First-principles data

r2SCAN+rVV10 gives an isolated slab with 6 metal-atom layers built from bulk ferroelectric Pca21 Hf0.5Zr0.5O2 in the (010) orientation (polar axis c, Hf and Zr in alternate planes, 2×1 cell, bare, doped with 1 Ge for Hf per 53 Å² cell, dopants in the outermost cation layer) (remark: this method missed its lab check) an energy change on moving Ge from the film's middle to the site, negative if favorable of -0.636 eV per Ge.
RPBE//r2SCAN+rVV10 gives the etch step (*Ge)3GeBr + HCl(g) → (*Ge)2GeBrCl + *GeH (HCl breaking the Ge-Ge back bond) on Ge(111), with one H on each top Ge atom (1.25 nm² cell) (remark: not checked against measurements) an adsorption energy before reaction (negative if bound) of -0.02 eV and a reaction energy from the separated reactants to the product of 1.11 eV.
optB86b-vdW on r2SCAN geometries gives vacancy-assisted Bi migration in NbC (columbium carbide) (#225) (C-site species + V_C pair, chemical-potential range cut off by elemental precipitation or spontaneous vacancies, stability against other compounds not imposed) (remark: the same calculation in r2SCAN missed its lab check; diffusion in real samples may be far faster) an activation energy of diffusion with equilibrium vacancies, Nb-rich of 3.41 eV and an activation energy of diffusion with equilibrium vacancies, C-rich of 3.53 eV.
G0W0@ωB97X-D3(BJ)//ωB97X-D3(BJ) gives gaseous GaMe(NMe2) (name: (dimethylamido)(methyl)gallium) (remark: not checked against measurements) a negative of the energy of occupied level 1 relative to vacuum, counted from the highest, degenerate levels grouped of 7.4 eV, a negative of the energy of occupied level 2 relative to vacuum, counted from the highest, degenerate levels grouped of 8.3 eV, a negative of the energy of occupied level 3 relative to vacuum, counted from the highest, degenerate levels grouped of 10.4 eV, a negative of the energy of occupied level 4 relative to vacuum, counted from the highest, degenerate levels grouped of 10.9 eV, a negative of the energy of occupied level 5 relative to vacuum, counted from the highest, degenerate levels grouped of 12.8 eV and a negative of the energy of occupied level 6 relative to vacuum, counted from the highest, degenerate levels grouped of 12.9 eV.
LAK on r2SCAN geometries gives a Zn atom (bonded to 4 O; 3.20 Å from the defect) at interstitial H (charge +1; as a hydroxyl; nearest metals Ga at 2.4 Å, Zn at 2.6 Å, Zn at 2.6 Å, Ga at 2.6 Å and Zn at 2.7 Å) in amorphous Ga-Zn oxide (Ga:Zn = 1:1) (remark: such values missed their lab check; a learned potential made the glass) a QCC C_Q for Zn-67 of 22.4 MHz.
PBEsol on HSE06 geometries gives Se on Si's site next to interstitial O in diamond cubic Si (Fd-3m) (charge +1, spin 1/2, about Cs symmetry, nucleus: Si with 1 O at 1.60 Å, 2 Si at 2.32 Å and 1 Se at 2.44 Å, 4.09 Å from the atom with the most spin) (remark: probably depends on the cell's size; the isotropic part lacks core polarization) an A_iso(²⁹Si) of -13.3 MHz and a ²⁹Si anisotropic HFCC A_aniso (A∥ = A_iso + 2A_aniso) of -5.17 MHz.
binary-encounter-Bethe (BEB) theory on Hartree-Fock orbitals with an ωB97M-V threshold predicts that gaseous MeOCH2CH2OMe (name: 1,2-dimethoxyethane) (remark: not checked against measurements) has a 10 eV total electron ionisation (EI) cross-section of 0.0114 Å², a 12 eV total electron ionisation (EI) cross-section of 0.238 Å² and a 15 eV total electron ionisation (EI) cross-section of 1.08 Å².
r2SCAN+rVV10 predicts that a surface N atom (bonded to 2 Si, and to Si of the adsorbate; level with the adsorbate-free surface's top heavy atom) beside reacted SiMe3Cl (split into C3H9Si (on N) and Cl (on Si)) on β-Si3N4 (10-10) surface without adsorbates (adsorption density 0.76 nm⁻²) (remark: other products may be lower) has a minimum N–Si bond length of 1.70 Å, a longest N–Si bond of 1.72 Å and a substrate–adsorbate bond distance d(N–Si) of 1.80 Å.
r2SCAN meta-GGA predicts that the (N_S + N_S) complex in tungstenite (tungsten(IV) sulfide) (#194) (2H polytype, at the measured lattice, charge 0, Cs symmetry, local vibrational mode: the 3rd highest of 8, shared by the defect's N and N) has a fractional contribution of one of the defect's two nitrogen atoms to the kinetic energy of the mode of 0.47, a mode kinetic energy fraction on the second of the defect's two N atoms of 0.45 and an angle between the c axis and the displacement of one of the two N atoms in the defect of 42 degrees.
optB88-vdW//rev-vdW-DF2 gives Rh(acac)(cod) adsorbed on Rh(211) precovered with 5.6 Al per nm² (1.78 nm² cell, acac: acetylacetonate, cod: 1,5-cyclooctadiene) (remark: the same calculation in rev-vdW-DF2 missed its lab check on clean surfaces; it may split as it lands) an E_ads (negative if bound) of -3.40 eV.
ωB97M-V/SMD//B3LYP-D4 gives the aqueous oxidation of the Si-P bond of SiH2(OH)-PH2 (a cluster model of phosphorus-doped silicon) by H2O2 with F⁻ (3 extra explicit H2O, preassociated etchant at 1 mol/L, multistep oxidation) (remark: this method missed its lab check) a Gibbs free energy barrier at 25 °C (largest rise from the reactants or any preceding minimum) of 81.3 kJ mol⁻¹ and a log10 of the Eyring rate constant per bond (s⁻¹) at 25 °C and 1 M preassociated etchant of -1.5.
r2SCAN+rVV10 on rescaled rev-vdW-DF2 geometries predicts that atomic B on the Al-terminated γ-TiAl(110) surface (indices of the four-atom cell, 1.5 B atoms/nm², most stable site) (remark: the same calculation in rev-vdW-DF2 missed its lab check on pure metals; the slab may have a lower magnetic state) has a ΔE_B = E(B*) + (3/2) E(H2, gas) − E(*) − E(BH3, gas) of -0.33 eV.